At the DD-r2SCAN level, the C_i defect in beta-gallium oxide (most stable configuration of each charge state) (remark: not checked against measurements) shows a transition level ε(0/+2) measured from the VBM of 4.11 eV, a pressure derivative of the (+2/0) level position above the valence-band maximum of 5 meV/GPa and a pressure dependence of the (+2/0) level depth below EC, d(EC − ET)/dP of 39 meV/GPa. According to HSE06, O interstitial in amorphous In-Zn-O (In:Zn = 1:1) (at a site where it rests at charge 0 as a peroxide ion, with O bonded to Zn at 2.04 Å, In at 2.21 Å, Zn at 2.27 Å, and O bonded to Zn at 2.07 Å, In at 2.17 Å, Zn at 2.28 Å) (remark: a learned potential made the glass; not checked against measurements, and a related check on crystals missed; one site in one model) has a transition level ε(−2/0) measured from the VBM of 1.47 eV. According to r2SCAN, O_i defect in amorphous In-Ga-Zn oxide, cation ratio In:Ga:Zn = 1:4:1 (site relaxing to a peroxide at q = 0, first O: d(O–Ga) = 1.92, 1.95 Å, second O: d(O–Ga) = 2.03 Å, d(O–Zn) = 2.06 Å) (remark: a learned potential made the glass; not checked against measurements, and a related check on crystals missed; one site in one model) has a transition level ε(−2/0) measured from the VBM of 1.10 eV. At the r2SCAN+rVV10 level, O2 on Se's site in free-standing monolayer 1T-ZrSe2 (remark: a shallow level, mostly set by the cell's size; depends on the cell's size; one charge is never the lowest in HSE06 (negative U); such values missed their lab check) shows a transition level ε(−2/−1) measured from the VBM of 0.41 eV, a transition level ε(−2/−1) measured down from the CBM of 0.43 eV and a CTL (-1/-2) w.r.t. vacuum of -5.58 eV. At the r2SCAN with HSE06 band edges level, the Ru_i defect in sinoite (disilicon dinitride oxide) (remark: a lower state may be missing; less sure for a partly filled d or f shell; an unsure finite-size correction; the host's gap may be too narrow) shows a transition level ε(+1/+2) measured from the VBM of 1.62 eV and a transition level ε(+1/+2) measured down from the CBM of 5.00 eV. At the HSE06 level, the B_Al defect in ordered In0.125Al0.875N (Cm, monoclinic) (atomically ordered alloy, substitution at the 4b Wyckoff site, 4 neighbouring N atoms, average site–N distance 1.89 Å) (remark: the host's gap may be too narrow) shows a transition level ε(0/+1) measured from the VBM of 0.83 eV and a transition level ε(0/+1) measured down from the CBM of 3.72 eV. At the r2SCAN+rVV10+SOC level, Ta on Mo's site in free-standing monolayer 2H-MoTe2 (remark: depends on the cell's size; such values missed their lab check) shows a transition level ε(0/+1) measured from the VBM of -0.22 eV, a transition level ε(0/+1) measured down from the CBM of 1.25 eV and a CTL (+1/0) w.r.t. vacuum of -5.16 eV. According to HSE06, the N_i defect in beta-silicon nitride (total magnetization (μB): 0 for q = -1, 1 for q = -2, metastable minimum for q = -1) (remark: one charge is never the lowest (negative U)) has a transition level ε(−2/−1) measured from the VBM of 4.11 eV and a transition level ε(−2/−1) measured down from the CBM of 1.65 eV. According to r2SCAN+rVV10, 2H-MoS2 (monolayer, free-standing), defect: adjacent V_Mo + V_S (remark: such values missed their lab check) has a transition level ε(0/+1) measured from the VBM of -0.06 eV, a transition level ε(0/+1) measured down from the CBM of 1.83 eV, a CTL (+1/0) w.r.t. vacuum of -6.22 eV, a transition level ε(−1/0) measured from the VBM of 1.01 eV, a transition level ε(−1/0) measured down from the CBM of 0.76 eV and a CTL (0/-1) w.r.t. vacuum of -5.15 eV. According to HSE06, B-for-Sn substitution in a freestanding 1T-phase SnS2 monolayer (remark: such values missed their lab check) has a transition level ε(−1/+1) measured from the VBM of 1.74 eV, a transition level ε(−1/+1) measured down from the CBM of 0.79 eV and a CTL (+1/-1) w.r.t. vacuum of -5.70 eV. At the HSE06 level, interstitial F in HfO2 (P42/nmc) (remark: a lower state may be missing; the host's gap may be too narrow; this method missed its lab check) shows a transition level ε(+3/+4) measured from the VBM of 0.94 eV and a transition level ε(+3/+4) measured down from the CBM of 5.37 eV. At the r2SCAN with HSE06 band edges + a polaron self-interaction correction level, the C_i defect in rutile titanium dioxide (P4_2/mnm, tetragonal) (remark: a lower state may be missing; the host's gap is unsure) shows a transition level ε(+3/+4) measured from the VBM of 3.09 eV and a transition level ε(+3/+4) measured down from the CBM of 0.29 eV. According to G₀W₀@r2SCAN + r2SCAN relaxation energies, the Sn_C defect in β-silicon carbide (remark: not converged with the cell's size; not checked against measurements) has a transition level ε(0/+1) measured from the VBM of 1.05 eV. At the HSE06 level, Cl_O-H_i in monoclinic zirconia (P2_1/c, monoclinic) (most stable configuration of each charge state) (remark: not checked against measurements) shows a transition level ε(−1/0) measured from the VBM of 4.96 eV, a pressure derivative of the (0/-1) level position above the valence-band maximum of 11 meV/GPa and a pressure dependence of the (0/-1) level depth below EC, d(EC − ET)/dP of -15 meV/GPa. According to G₀W₀@r2SCAN + r2SCAN relaxation energies, the P_Mg defect in rutile magnesium fluoride (P4_2/mnm, tetragonal) (remark: the host's gap may be too narrow; not converged with the cell's size; not checked against measurements) has a transition level ε(0/+1) measured from the VBM of 8.21 eV. According to r2SCAN, a vanadium interstitial in zinc-blende Si0.5Ge0.5 (F-43m, cubic) (atomically ordered alloy, global-minimum geometry for each charge state q) (remark: the spin is unsure; not checked against measurements) has a transition level ε(+1/+2) measured from the VBM of 0.26 eV, a pressure derivative of the (+2/+1) level position above the valence-band maximum of -7 meV/GPa and a pressure dependence of the (+2/+1) level depth below EC, d(EC − ET)/dP of -11 meV/GPa. According to r2SCAN+rVV10, an adatom of Li on free-standing monolayer InSe (remark: depends on the cell's size; such values missed their lab check) has a transition level ε(−1/0) measured from the VBM of 2.32 eV, a transition level ε(−1/0) measured down from the CBM of -0.25 eV and a CTL (0/-1) w.r.t. vacuum of -3.95 eV. At the G₀W₀@r2SCAN + r2SCAN relaxation energies level, Mo on Li's site in ferroelectric LiTaO3 (R3c) (remark: less sure for a partly filled d or f shell; an unsure finite-size correction; the host's gap is unsure; not converged with the cell's size; not checked against measurements) shows a transition level ε(+4/+5) measured from the VBM of 2.49 eV. At the HSE06 level, Hf-for-Se substitution in a freestanding 1T-phase HfSe2 monolayer (remark: the same atoms are lower as another defect; such values missed their lab check) shows a transition level ε(0/+1) measured from the VBM of 1.03 eV, a transition level ε(0/+1) measured down from the CBM of 0.33 eV, a CTL (+1/0) w.r.t. vacuum of -5.10 eV, a transition level ε(−1/0) measured from the VBM of 1.38 eV, a transition level ε(−1/0) measured down from the CBM of -0.02 eV and a CTL (0/-1) w.r.t. vacuum of -4.76 eV. At the r2SCAN+rVV10 level, an adatom of C on free-standing monolayer 2H-WS2 (remark: the same atoms are lower as another defect; such values missed their lab check) shows a transition level ε(+1/+2) measured from the VBM of -0.66 eV, a transition level ε(+1/+2) measured down from the CBM of 2.63 eV, a CTL (+2/+1) w.r.t. vacuum of -6.61 eV, a transition level ε(0/+1) measured from the VBM of 0.80 eV, a transition level ε(0/+1) measured down from the CBM of 1.17 eV and a CTL (+1/0) w.r.t. vacuum of -5.15 eV. According to r2SCAN+rVV10, Ru at the Pd site of monolayer PdSe2 in the pentagonal phase (free-standing) (remark: such values missed their lab check) has a transition level ε(0/+1) measured from the VBM of -0.29 eV, a transition level ε(0/+1) measured down from the CBM of 1.90 eV, a CTL (+1/0) w.r.t. vacuum of -5.91 eV, a transition level ε(−1/0) measured from the VBM of 1.17 eV, a transition level ε(−1/0) measured down from the CBM of 0.44 eV and a CTL (0/-1) w.r.t. vacuum of -4.44 eV. At the DD-r2SCAN level, the N_Ga defect in alpha-gallium nitride (total magnetization (μB): 0 for q = 0, 1 for q = -1, metastable minimum for q = 0) shows a transition level ε(−1/0) measured from the VBM of 2.34 eV and a transition level ε(−1/0) measured down from the CBM of 1.35 eV. At the DD-r2SCAN level, Li on Al's site next to interstitial H in wurtzite AlN (P63mc) (in its lowest form at each charge) (remark: the spin is unsure; not checked against measurements) shows a transition level ε(0/+1) measured from the VBM of 1.04 eV, a pressure derivative of the (+1/0) level position above the valence-band maximum of -5 meV/GPa and a pressure dependence of the (+1/0) level depth below EC, d(EC − ET)/dP of 49 meV/GPa. At the r2SCAN+rVV10 with HSE06 band edges level, the C_Se defect in wurtzite cadmium selenide (P6_3mc, hexagonal) (remark: spin-orbit coupling matters here, and is left out) shows a transition level ε(−1/0) measured from the VBM of 0.71 eV and a transition level ε(−1/0) measured down from the CBM of 0.88 eV. At the HSE06 level, the cross-layer V_Se–N_Se complex in freestanding single-layer 2H-MoSe2 (remark: such values missed their lab check) shows a transition level ε(0/+1) measured from the VBM of 0.57 eV, a transition level ε(0/+1) measured down from the CBM of 1.40 eV, a CTL (+1/0) w.r.t. vacuum of -5.15 eV, a transition level ε(−1/0) measured from the VBM of 1.35 eV, a transition level ε(−1/0) measured down from the CBM of 0.62 eV and a CTL (0/-1) w.r.t. vacuum of -4.37 eV. At the r2SCAN level, Si_Al-V_Al in alpha-alumina (R-3c, rhombohedral) (most stable configuration of each charge state) (remark: not checked against measurements) shows a transition level ε(−1/0) measured from the VBM of 0.70 eV, a pressure derivative of the (0/-1) level position above the valence-band maximum of 3 meV/GPa and a pressure dependence of the (0/-1) level depth below EC, d(EC − ET)/dP of 47 meV/GPa. According to r2SCAN with HSE06 band edges, the S_O defect in rhombohedral yttrium oxyfluoride (remark: the carriers may be the host's own; a charge may not be stable; the host's gap may be too narrow; the carriers probably lie mostly on the host's atoms) has a transition level ε(−1/0) measured from the VBM of 6.00 eV, a transition level ε(−1/0) measured down from the CBM of 0.64 eV, a transition level ε(−2/−1) measured from the VBM of 6.13 eV and a transition level ε(−2/−1) measured down from the CBM of 0.50 eV. At the DD-RSH-CAM level, Al on Sn's site in rutile SnO2 (P42/mnm) (remark: the host's gap may be too wide; this method missed its lab check) shows a transition level ε(−1/0) measured from the VBM of 2.02 eV and a transition level ε(−1/0) measured down from the CBM of 2.12 eV. According to r2SCAN with HSE06 band edges, the C_i defect in ordered Hf0.5Zr0.5O2 (Cmmm, orthorhombic) (remark: a lower state may be missing; the host's gap may be too narrow) has a transition level ε(+2/+4) measured from the VBM of 3.13 eV, a transition level ε(+2/+4) measured down from the CBM of 2.17 eV, a transition level ε(0/+2) measured from the VBM of 3.15 eV, a transition level ε(0/+2) measured down from the CBM of 2.15 eV, a transition level ε(−2/0) measured from the VBM of 3.23 eV and a transition level ε(−2/0) measured down from the CBM of 2.07 eV. According to HSE06, the O_i defect in ordered Sc0.125Al0.875N (Cm, monoclinic) (atomically ordered alloy) (remark: a lower state may be missing; the host's gap may be too narrow; this method missed its lab check) has a transition level ε(0/+1) measured from the VBM of 1.14 eV, a transition level ε(0/+1) measured down from the CBM of 4.24 eV, a transition level ε(−2/0) measured from the VBM of 3.22 eV and a transition level ε(−2/0) measured down from the CBM of 2.16 eV. At the r2SCAN+rVV10+SOC level, an adatom of Ru on free-standing monolayer h-BN (remark: such values missed their lab check) shows a transition level ε(0/+1) measured from the VBM of 0.66 eV, a CTL (+1/0) w.r.t. vacuum of -5.38 eV, a transition level ε(−1/0) measured from the VBM of 4.10 eV and a CTL (0/-1) w.r.t. vacuum of -1.94 eV. At the DD-r2SCAN level, Al on La's site in hexagonal La2O3 (P-3m1) (net spin 0 μB at charge 0 and 1 μB at charge -1) (remark: depends on the cell's size) shows a transition level ε(−1/0) measured from the VBM of 5.32 eV and a transition level ε(−1/0) measured down from the CBM of 0.72 eV.